DFT results

tetragonal (P42/nmc) Hf0.5Zr0.5O2 with Ca on 6.25% of the cation sites and compensating vacancies on 3.12% of the O sites, stress-free, one quasi-random Hf15Zr15Ca2O62 cell by r2SCAN+rVV10 (remark: this method missed its lab check; the tetragonal cell is distorted, and is tetragonal only on average) => mean strain-clamped static permittivity, electronic plus ionic 32.0, minimum principal value of the static relative permittivity tensor at fixed strain 25.6, middle eigenvalue of the static dielectric tensor at fixed strain 30.4, maximum principal value of the clamped static dielectric tensor (constant strain) 40.0
clean W(110) single-crystal surface, ordered monolayer of the phosphonic acid C18H39O3P (R-PO(OH)2 → RPO3* + H2, R = octadecyl), surface density 4.72 molecules per nm², 1 in each cell by rev-vdW-DF2 => number of gauche defects in the chains 0 per cell, mean number of adsorbate–substrate bonds 3 per molecule, average O–W bond length (molecule–surface) 2.05 Å
clean RuAl(110) surface, Si atom (bonded to 3 C and Cl) of intact adsorbed SiMe3Cl, adsorbate coverage of 1.00 per nm² by PBEsol ΔSCF on r2SCAN+rVV10 geometries (remark: its lab check passed, but had no case like this; at best metastable, as a reacted form is lower; the hole is probably overscreened in this small cell) => Si 2p3/2 binding energy (referenced to the Fermi level, calibrated to one measured line) 101.34 eV
C dangling bond (backed by three Si, a C adatom on the hollow site) near the interface of SiO2 on the polar faces of 4H-SiC (model 4), depth 0.4 Å in a-SiO2 from interface 1, on Si-face 4H-SiC (0001) by HSE06 (remark: one site in one model) => net spin polarization N↑ − N↓ in charge state 0 1 μ_B, nearest-neighbour distance of the C atom (C–Si), q = 0 1.964 Å, IAO-based partial atomic charge on C at total charge 0 -0.68 e, largest Hirshfeld atomic magnetic moment, on C, in charge state 0 0.70 μ_B
amorphous Zr2Al2O7, reaction Al-O + H2O → Al-OH + H-O of one molecule with one Al-O bond, at one 1.82 Å bond picked as typical, with the attacked Al bonded to 5 O, and the leaving O to 1 Al and 2 Zr at angles of 108° and 136° to the bond by r2SCAN on r2SCAN+rVV10 geometries (remark: the same calculation in r2SCAN+rVV10 missed its lab check on reaction energies; a learned potential made the glass; other bonds change too; the search is unsure in glasses with a metal; the attacked bond doesn't fully break) => reaction energy ΔE referenced to the isolated molecule and the bare glass, negative if favorable 0.89 eV
gaseous ZrCl(OH), name: chloro(hydroxo)zirconium by B2GP-PLYP-D3(BJ)//ωB97X-D3(BJ) (remark: not checked against measurements) => E(neutral) − E(anion) at the anion's equilibrium geometry 1.05 eV
HfF4(100) with one added HfF4 unit, reaction HfCl3* + F* + HCl(g) → HfCl4* + HF(g) at the added Hf atom (originally bonded to 6 F), 1.52 nm² cell by RPBE//r2SCAN+rVV10 (remark: not checked against measurements; a state may be metastable) => ΔE_rxn for the ligand-uptake step 0.38 eV
Si (space group Fd-3m), cobalt interstitial at the 30° Shockley partial, Burgers vector 1/6⟨112⟩, line along ⟨110⟩, glide plane (111), core structure: glide set, with its core atoms paired along the line, one defect per 15.4 Å of line by HSE06 on r2SCAN geometries (remark: the same calculation in r2SCAN missed its lab check; for the charge and state that HSE06 prefers) => dislocation binding energy for a Fermi level 0.16 eV above the valence band maximum, positive if attractive 0.10 eV, dislocation binding energy for a Fermi level 1.11 eV above the valence band maximum, positive if attractive 0.54 eV
amorphous TiO2 with 4.1 OH per nm², reaction O-H* + HfCl4 → O-HfCl3* + HCl at a full inhibitor layer of aniline (bound by aniline + OH* → C6H6N* + H2O; 2.7 per nm²), less one molecule per cell,, 1.46 nm² cell, gas at 10 Pa by transition-state theory on r2SCAN+rVV10 (remark: not checked against measurements; one patch of a glass that a learned potential made; with estimated vibrations) => Arrhenius activation energy of the surface reaction starting from the adsorbed state at 250 °C 0.87 eV, log10 of the prefactor of the reaction from the adsorbed state in s⁻¹ at 250 °C 13.1, log10(k/s⁻¹) from the adsorbed state at 250 °C 4.7, log10 of the reverse rate constant in s⁻¹ at 250 °C 12.8, Arrhenius activation energy for desorption of the gaseous product at 250 °C 0.32 eV, log10 A (s⁻¹) for desorption of the gaseous product at 250 °C 15.8
5-atom Al cluster on Ru(0001), with a full layer of H in fcc hollows, lowest-energy 2D structure, lying flat by r2SCAN+rVV10 => shortest Al-Al internuclear distance in the cluster 2.63 Å, distance to the nearest surface H atom 2.02 Å, cluster-projected net spin moment, Hirshfeld scheme 0.0 μ_B, adhesion energy from a single-point free-cluster reference at the supported geometry (positive if bound) 8.64 eV
CrB-type YSi, r²SCAN meta-GGA geometry, axes labelled b, a, c from longest to shortest by HSE06 => ballistic conductance per unit area across the (001) plane 0.695 ×10¹⁵ S/m², ballistic conductance per unit area across the (100) plane 0.194 ×10¹⁵ S/m², ballistic conductance per unit area across the (010) plane 0.280 ×10¹⁵ S/m², ballistic conductance per unit area across the (110) plane 0.212 ×10¹⁵ S/m², ballistic conductance per unit area across the (101) plane 0.536 ×10¹⁵ S/m², ballistic conductance per unit area across the (011) plane 0.658 ×10¹⁵ S/m²
gas-phase dissociation HfCpMe2⁻ → HfMe2 + Cp⁻ by ωB97M-V//ωB97X-D3(BJ) (remark: not checked against measurements; the spin-orbit correction may lower a closed shell slightly too much) => reaction energy for dissociation at 0 K 2.90 eV
Ta2C (space group P-3m1), diffusion of interstitial molybdenum by PBEsol on r2SCAN geometries (remark: not checked against measurements) => Em in the (001) plane 2.81 eV, upper bound on the 3D migration barrier 3.39 eV, formation energy of the highest transition state for Mo migration, referenced to bulk Mo 10.05 eV
an isolated pair of neutral Tc and Te atoms, lowest electronic state found, head-on collision, by centre-of-mass energy by scalar-relativistic MP2 (remark: not checked against measurements) => distance of closest approach r0 at E = 1 eV 1.940 Å, distance of closest approach r0 at E = 3 eV 1.868 Å, distance of closest approach r0 at E = 10 eV 1.710 Å, distance of closest approach r0 at E = 30 eV 1.501 Å, distance of closest approach r0 at E = 100 eV 1.226 Å, distance of closest approach r0 at E = 300 eV 0.964 Å
As in place of one Ti atom 4.5 Å below the Ti(0001) surface by r2SCAN+rVV10 on rescaled rev-vdW-DF2 geometries (remark: the same calculation in rev-vdW-DF2 missed its lab check on pure metals; magnetic, but relaxed without spin) => substitution energy of As for Ti (As referenced to gas-phase AsH3 minus 3/2 H2, Ti to solid Ti) -2.65 eV
MgO, Pt(Mg) center, using elemental reference phases for the atomic chemical potentials by HSE06 (remark: a hybrid suits this metal reservoir poorly; not checked against measurements) => defect formation energy at the valence band maximum (q = -2) 17.59 eV